Calculated properties

* (H₃O)Fe₂O(AsF₆)₄F [Pm]: r²SCAN+U+rVV10 calculated density 3.39 g cm⁻³, energy above the convex hull of competing phases 28 meV per atom
* CoZrRuO₆ [P3̄1c]: r²SCAN+U calculated density 5.97 g cm⁻³, energy above the convex hull of competing phases 57 meV per atom
* Sr₂LaAlO₅ [P2₁/c]: DFT (r2SCAN) calculated density 5.12 g cm⁻³, cohesive energy 6.13 eV atom⁻¹
* BeAlBO₄ [Pc]: DFT (r2SCAN) calculated density 3.07 g cm⁻³, energy above the convex hull of competing phases 56 meV per atom, cohesive energy 6.48 eV atom⁻¹
* LaMo₃N₅ [Pm]: DFT (r2SCAN) calculated density 7.44 g cm⁻³, energy above the convex hull of competing phases 18 meV per atom, cohesive energy 5.85 eV atom⁻¹, density of states at the Fermi level 0.29 per eV per atom
* LaMn₃AlN₄ [P4₂/m]: DFT (r2SCAN) calculated density 5.93 g cm⁻³, energy above the convex hull of competing phases 35 meV per atom, cohesive energy 5.04 eV atom⁻¹, density of states at the Fermi level 0.19 per eV per atom
* Cu₂TcO₃ [P6₃/mcm]: r²SCAN+U calculated density 6.21 g cm⁻³, energy above the convex hull of competing phases 86 meV per atom
* ScNiAg₃Bi₃ [Amm2]: r²SCAN+rVV10 calculated density 9.72 g cm⁻³, energy above the convex hull of competing phases 41 meV per atom, cohesive energy 3.51 eV atom⁻¹, density of states at the Fermi level 0.20 per eV per atom
* MoC [I41md]: DFT (r2SCAN) calculated density 8.67 g cm⁻³, energy above the convex hull of competing phases 22 meV per atom, cohesive energy 6.76 eV atom⁻¹, density of states at the Fermi level 0.14 per eV per atom; vs measured: MoC (hexagonal): density = 9150 kg/m³, or 9.15 g/cm³
* Ca2Sb2O7 [Imma]: DFT (r2SCAN) calculated density 5.17 g cm⁻³, energy above the convex hull of competing phases -81 meV per atom, cohesive energy 5.01 eV atom⁻¹
* LiFeP2O7 [P1]: r²SCAN+U calculated density 3.11 g cm⁻³, energy above the convex hull of competing phases 185 meV per atom
* ScZr3N5 [P-1]: DFT (r2SCAN) calculated density 5.39 g cm⁻³, cohesive energy 6.83 eV atom⁻¹
* Ba4CoFeN4 [P63/m]: DFT (r2SCAN) calculated density 5.16 g cm⁻³, energy above the convex hull of competing phases 122 meV per atom, cohesive energy 4.23 eV atom⁻¹
* Cr₂Ge [P3̄m1]: DFT (r2SCAN) calculated density 6.66 g cm⁻³, energy above the convex hull of competing phases 168 meV per atom, cohesive energy 3.46 eV atom⁻¹
* W2Fe6C [Cmmm]: DFT (r2SCAN) calculated density 10.96 g cm⁻³, cohesive energy 5.65 eV atom⁻¹, density of states at the Fermi level 0.475 per eV per atom
* GeReO4 [C2/m]: DFT (r2SCAN) calculated density 8.83 g cm⁻³, energy above the convex hull of competing phases 64 meV per atom, cohesive energy 5.46 eV atom⁻¹